Computed values

Calculations on the (100) surface of tetragonal NaK<sub>2</sub>SbO<sub>4</sub> [#82] (12.2 Å film) with MACE-MPA-0+D3(BJ) (machine-learned potential) yield a surface energy of 0.46 J/m2.
With r2SCAN+rVV10, we obtain for a Si dopant on a Ni site in rhombohedral NiLaO<sub>3</sub> [#167] (1 in 8) (remark: doubtful) a spin polarisation near the Fermi level of 70.17 %.
Measurements on AlAu (β) find a formation enthalpy of -77.4 kJ/mol. Calculations on tetragonal AlAu [#129] with HSE (remark: doubtful: it includes the strain energy of another functional's geometry) yield an energy of formation of -0.39 eV/atom.
With r2SCAN+SOC, we obtain for a Hf dopant on a Ta site (site 4 of 4) in trigonal Cr<sub>2</sub>Ta<sub>4</sub>C<sub>3</sub> [#156] (1 in 16) (remark: doubtful: it includes the strain energy of another functional's geometry) a substitution energy of 0.18 eV.
With HSE, we obtain for rhombohedral Al<sub>7</sub>Pd<sub>2</sub>Y<sub>3</sub> [#166] a density of states within about 0.4 eV of the Fermi level of 0.387 states/eV per atom, a shear modulus (Hill average) of 65.55 GPa, a Young's modulus (Hill average) of 160.6 GPa, an elastic constant C11 of 178.4 GPa, an elastic constant C12 of 48.61 GPa and an elastic constant C13 of 55.88 GPa.
Calculations on the (010) surface of monoclinic SnGeBi<sub>2</sub>Se<sub>5</sub> [#8] (11.6 Å film) with SCAN+rVV10 yield an electron affinity of 3.81 eV.
Calculations on tetragonal W<sub>4</sub>Ta<sub>3</sub> [#139] with EAM (force field) yield a shear modulus (Hill average) of 110.7 GPa, a Young's modulus (Hill average) of 289.7 GPa, an elastic constant C11 of 373.1 GPa, an elastic constant C12 of 188.6 GPa, an elastic constant C13 of 191.4 GPa and an elastic constant C33 of 375.7 GPa.
Calculations on a neutral P-on-As antisite in orthorhombic Al<sub>3</sub>InP<sub>3</sub>As [#25] (64-atom cell) with r²SCAN yield a calculated widest gap near the Fermi level of 1.736 eV and a calculated gap between filled and empty levels of 1.736 eV.
Calculations on the (010) surface of orthorhombic FeGeOS [#19] (7.2 Å film) with GGA-PBEsol yield a density of states within about 0.2 eV of the Fermi level of 0.554 states/eV per atom, a spin polarisation near the Fermi level of -67.65 % and a largest spin moment on one atom of 2.291 μB.
Calculations on monoclinic CaSrBa<sub>2</sub>Se<sub>2</sub>S<sub>2</sub> [#10] with GGA-PBEsol yield a longitudinal speed of sound in a polycrystal of 4.382 km/s, a transverse speed of sound in a polycrystal of 2.521 km/s and an elastic Debye temperature of 269.4 K.
Calculations on D03 Ta<sub>3</sub>W with GGA-PBEsol (remark: doubtful: two programs disagree under PBEsol) yield a refractive index at 589 nm of 2.590, an extinction coefficient at 589 nm of 2.529, a refractive index at 193 nm of 1.062 and an extinction coefficient at 193 nm of 3.248.
With GGA-PBEsol, we obtain for the (100) surface of monoclinic Co<sub>4</sub>Rh<sub>2</sub>Ir [#12] (8.5 Å film) a mean distance to the nearest neighbour of 2.465 Å, a distance between the film's outermost nuclei of 7.650 Å and a shortest distance between two atoms of 2.382 Å.